First-principles data

Calculations on CdSe (space group P63mc) with r2SCAN+rVV10 yield a F_vib including zero-point energy at 50 K of 21 meV/atom, a F_vib including zero-point energy at 100 K of 14 meV/atom, a F_vib including zero-point energy at 200 K of -15 meV/atom, a F_vib including zero-point energy at 298 K of -55 meV/atom, a F_vib including zero-point energy at 600 K of -220 meV/atom and a F_vib including zero-point energy at 1000 K of -500 meV/atom.
With r2SCAN+U+rVV10, we obtain for Fe(AsF3)2(AsF6)2 (space group P21/c) a F_vib including zero-point energy at 50 K of 59 meV/atom, a F_vib including zero-point energy at 100 K of 56 meV/atom, a F_vib including zero-point energy at 200 K of 41 meV/atom, a F_vib including zero-point energy at 298 K of 19 meV/atom, a F_vib including zero-point energy at 600 K of -86 meV/atom and a F_vib including zero-point energy at 1000 K of -282 meV/atom.
With r²SCAN, we obtain for CuMoO4 (space group P-1) a F_vib including zero-point energy at 50 K of 71 meV/atom, a F_vib including zero-point energy at 100 K of 70 meV/atom, a F_vib including zero-point energy at 200 K of 60 meV/atom, a F_vib including zero-point energy at 298 K of 44 meV/atom, a F_vib including zero-point energy at 600 K of -42 meV/atom and a F_vib including zero-point energy at 1000 K of -210 meV/atom.
Calculations on BaAg2SiSe2S2 (space group C2, no. 5) with r2SCAN+rVV10 yield a F_vib including zero-point energy at 50 K of 30 meV/atom, a F_vib including zero-point energy at 100 K of 24 meV/atom, a F_vib including zero-point energy at 200 K of -1 meV/atom, a F_vib including zero-point energy at 298 K of -37 meV/atom, a F_vib including zero-point energy at 600 K of -188 meV/atom and a F_vib including zero-point energy at 1000 K of -446 meV/atom.